DFT results

RPBE//r2SCAN+rVV10 gives the reaction AsH3(g) → AsH2* + H* (dissociative adsorption) at two neighbouring rebonded atoms at a step's foot (bare Si and bare Si) on clean Si(001)-(2×1) with rebonded SB steps (A = 4.73 nm² per surface cell) (remark: r2SCAN+rVV10 missed its lab check on barriers; the steps were kept buckled, though a level form with spins is lower in some methods) a ΔE‡ (from the adsorbed state) of 0.18 eV and a ΔETS with reactants at infinite separation as reference of 0.10 eV.
rev-vdW-DF2//r2SCAN+rVV10 predicts that the reaction SiHCl3(g) → SiHCl2* + Cl* (dissociative adsorption) at two bonded surface atoms (bare Ge and bare Ge) on otherwise H-covered Si(110) (1.25 nm² cell) (remark: r2SCAN+rVV10 missed its lab check on barriers) has a ΔE‡ (from the adsorbed state) of 0.47 eV, a ΔETS with reactants at infinite separation as reference of 0.12 eV, a reverse barrier height Eb,rev of 1.50 eV and an Ea,overall (largest energy increase from any state to a later one) of 0.47 eV.
ωB97M-V//r2SCAN+rVV10 predicts that the reaction O-H* + (O)2Si(SiCl3)Cl* → (O)3Si(SiCl3)* + HCl (later ligand exchange; following O-H* + Si2Cl6 → O-Si(SiCl3)Cl2* + HCl and then O-H* + O-Si(SiCl3)Cl2* → (O)2Si(SiCl3)Cl* + HCl; the grafted Si is bonded to two O of the surface; SiCl3 = trichlorosilyl) on amorphous SiO2 surface bearing 4.1 OH groups per nm² (A = 1.45 nm² per surface cell) (remark: r2SCAN+rVV10 missed its lab check on barriers; may be largely strain; one patch of a glass that a learned potential made) has an activation barrier of 2.84 eV and a reverse barrier from the adsorbed products of 1.01 eV.
RPBE//r2SCAN+rVV10 predicts that the reaction SiMe2(NMe2)2 → C6H17N2Si* + H* (by C-H scission; SiMe2(NMe2)2 = bis(dimethylamino)dimethylsilane) on bare C54-TiSi2(001) slab (A = 1.57 nm² per cell) (remark: r2SCAN+rVV10 missed its lab check on barriers; the slab has a lower form) has a barrier height measured from the adsorbed state of 1.20 eV and a ΔE‡ relative to the separated reactants of 1.70 eV.
r2SCAN+rVV10 gives the reaction HfCp2Cl2 → HfC10H10Cl* + Cl* (HfCp2Cl2 = dichlorobis(cyclopentadienyl)hafnium) on amorphous HfO2 with 6.7 OH per nm² (1.19 nm² cell) (remark: this method missed its lab check on barriers; one patch of a glass that a learned potential made; the saddle covers only part of the step) a barrier height measured from the adsorbed state of 1.09 eV and a ΔE‡ relative to the separated reactants of -0.25 eV.
RPBE//r2SCAN+rVV10 gives the reaction SiH4(g) + H* → SiH3* + H2(g) (exchange with a surface group; the molecule's Si atom gives one of its own H atoms to the leaving group, and takes the surface's) at a surface C atom on H-capped 4H-SiC(000-1) (in-plane supercell area of 0.98 nm²) (remark: not checked against measurements; a higher saddle may lie on the way; an unconfirmed saddle) an intrinsic activation energy (adsorbed state to transition state) of 3.01 eV, a saddle-point energy relative to the reactant asymptote of 3.09 eV, a reverse barrier from the adsorbed products of 2.80 eV and an overall barrier Eb (biggest climb from any state to a downstream state, up to and including desorption) of 3.09 eV.
RPBE//r2SCAN+rVV10 predicts that the reaction O-H* + O-Hf(NMe2)3* → (O)2Hf(NMe2)2* + HNMe2 (later ligand exchange; following O-H* + Hf(NMe2)4 → O-Hf(NMe2)3* + HNMe2; the grafted Hf is bonded to two O of the surface) on hydroxylated monoclinic ZrO2(-111) surface with a bridging OH density of 4.5 nm⁻² (A = 1.33 nm² per surface cell) (remark: r2SCAN+rVV10 missed its lab check on barriers; may be largely strain) has an activation barrier of 0.86 eV and a reverse barrier from the adsorbed products of 1.05 eV.
PBE0-D3(BJ) on r2SCAN+rVV10 geometries predicts that the reaction Si-C + H2O → Si-OH + H-C of one molecule with one Si-C bond in hydrogenated amorphous SiCN with 21 atomic percent hydrogen (simulated as Si46N32C26H28) (for one representative 1.9 Å Si–C bond, attacked Si coordinated by 2 N and 2 C, leaving C by 2 H and 2 Si, at 107°, 110° and 112° to the breaking bond) (remark: barely checked against measurements; the glass is a bond-switching model; other bonds change too; this glass's gap and easiest reactions may be those of defects; probably about 0.2 eV too low, to judge by coupled cluster on molecules; includes the molecule's move from another atom, where it may react more easily) has a transition-state energy above the molecule's lowest state beside the bond of 1.44 eV.
RPBE//r2SCAN+rVV10 predicts that the reaction SiMe3(NHSiMe3) → SiMe3* + NHSiMe3* (SiMe3(NHSiMe3) = hexamethyldisilazane) on bare (100) face of TiN (A = 1.16 nm² per cell) (remark: r2SCAN+rVV10 missed its lab check on barriers; crowded by its periodic images) has a barrier height measured from the adsorbed state of 1.95 eV and a ΔE‡ relative to the separated reactants of 2.76 eV.
optB88-vdW//r2SCAN+rVV10 gives the reaction C3H7Cl2Si* + H2 → C3H8Cl2Si + H* at a full inhibitor layer of trichloro(propyl)silane (bound by Si(nPr)Cl3 + H* → SiC3H7Cl2* + HCl; 2.6 per nm²) on amorphous Si3N4 with 4.3 NH2 and 4.3 NH per nm² (1.16 nm² cell) (remark: r2SCAN+rVV10 missed its lab check on layers' densities and losses; a higher saddle may lie on the way; its edge-sharing tetrahedra may be unusually reactive; one patch of a glass that a learned potential made; the slab has a lower form) a barrier height measured from the adsorbed state of 2.10 eV and a ΔE‡ relative to the separated reactants of 2.01 eV.
ωB97M-V//r2SCAN+rVV10 predicts that the ligand transfer F* + SiCl(CH3)3 → Cl* + SiF(CH3)3, which hands Cl to a top La atom (originally bonded to 9 F) on LaF3 (0001) (surface area of 1.33 nm² per cell) (remark: r2SCAN+rVV10 missed its lab check on barriers) has a barrier height measured from the adsorbed state of 0.71 eV, a saddle-point energy relative to the separated reactants of 0.06 eV and a reverse barrier from the adsorbed products of 0.37 eV.
r2SCAN+rVV10 predicts that the reaction Zr(NMe2)4 → Zr(NMe2)3* + NMe2* (Zr(NMe2)4 = tetrakis(dimethylamido)zirconium) on a-Al2O3 with an OH site density of 7.2 sites/nm² (A = 1.11 nm² per cell) (remark: this method missed its lab check on barriers; crowded by its periodic images; includes a surface proton's move; one patch of a glass that a learned potential made; other bonds change too; the saddle may be that of another motion; the slab has a lower form) has a barrier height measured from the adsorbed state of 1.11 eV.
rev-vdW-DF2//r2SCAN+rVV10 predicts that the reaction SiH3CH3(g) → SiH2CH3* + H* (dissociative adsorption) at the two atoms of one dimer (bare Ge and bare Ge) on clean Ge(001)-(2×1) under +1.5% biaxial strain (A = 2.64 nm² per surface cell) (remark: r2SCAN+rVV10 missed its lab check on barriers) has a ΔE‡ (from the adsorbed state) of 0.67 eV, a ΔETS with reactants at infinite separation as reference of 0.27 eV, a reverse barrier height Eb,rev of 1.51 eV and an Ea,overall (largest energy increase from any state to a later one) of 0.67 eV.
ωB97M-V//r2SCAN+rVV10 gives the etch step *AlF2 + HCl(g) → *AlF2-Cl + H (on 1 N) (HCl splitting its H-Cl bond) on AlN(0001), with three F for every four top Al atoms (surface area of 1.00 nm² per cell) (remark: not checked against measurements; a higher saddle may lie on the way; a lower path may exist; the polar slab has an unscreened field; the saddle covers only a later part of the step) a barrier height measured from the adsorbed state of 1.40 eV and a saddle-point energy relative to the separated reactants of 0.31 eV.
rev-vdW-DF2//r2SCAN+rVV10 gives the reaction Mo(NtBu)2(NMe2)2 → C12H29MoN4* + H* (by C-H scission; Mo(NtBu)2(NMe2)2 = bis(tert-butylimido)bis(dimethylamido)molybdenum) on Pt(111) (clean surface) (A = 1.07 nm² per cell) (remark: r2SCAN+rVV10 missed its lab check on barriers; its electronic state is in doubt) a barrier height measured from the adsorbed state of 0.72 eV and a ΔE‡ relative to the separated reactants of -2.24 eV.
r2SCAN+rVV10 gives the ligand transfer F* + SiHCl(CH3)2 → H* + SiFCl(CH3)2, which hands H to a top In atom (originally bonded to 3 O and 3 F) on In2O3(111) (bixbyite, Ia-3, fluorinated surface, 3.4 F/nm²) (surface area of 1.78 nm² per cell) (remark: this method missed its lab check on barriers) a barrier height measured from the adsorbed state of 0.93 eV, a saddle-point energy relative to the separated reactants of 0.41 eV, a reverse barrier from the adsorbed products of 0.88 eV and a largest cumulative energy rise from any state to a later one on the reaction and desorption pathway of 0.93 eV.
rev-vdW-DF2//r2SCAN+rVV10 gives the etch step *Rh + *F → RhF(g) (the Rh is an adatom, and takes F from the terrace) on Rh(111) with 1.0 F/nm² on the terrace (surface area of 0.99 nm² per cell) (remark: not checked against measurements; its electronic state is in doubt; r2SCAN+rVV10's magnetism here may be an artefact; the saddle may be that of another motion) an activation barrier of 0.11 eV and a reverse barrier from the adsorbed products of 0.25 eV.
rev-vdW-DF2//r2SCAN+rVV10 predicts that the reaction SiMe2(NMe2)2 → SiMe2(NMe2)* + NMe2* (with further changes of bonds; SiMe2(NMe2)2 = bis(dimethylamino)dimethylsilane) on model native oxide of Cu: Cu2O(100), bridging OH coverage 5.6 per nm² (A = 1.43 nm² per cell) (remark: r2SCAN+rVV10 missed its lab check on barriers; the saddle covers only part of the step) has a barrier height measured from the adsorbed state of 1.58 eV and a ΔE‡ relative to the separated reactants of 0.71 eV.